DFT results

compound & space group & functional & energy of mixing from Ga4BNP4 and In4BNP4 in the Cm structure [meV/atom] \\
\hline
In$_{3}$GaBNP$_{4}$ & Cm, monoclinic & r²SCAN & 9.130 \\